First-principles data

DFT-r2SCAN run on rocksalt FeN finished: mass density = 6.16 g/cm^3, formation energy ΔE_cp relative to the most competing phases = 226 meV/atom, crystal binding energy relative to isolated atoms = 4.65 eV atom⁻¹, density of states at the Fermi level = 0.11 per eV per atom
DFT-PBE run on Cu7Gd2 (Cmcm) finished: mass density = 8.90 g/cm^3, formation energy ΔE_cp relative to the most competing phases = 11 meV/atom, crystal binding energy relative to isolated atoms = 3.76 eV atom⁻¹, density of states at the Fermi level = 0.60 per eV per atom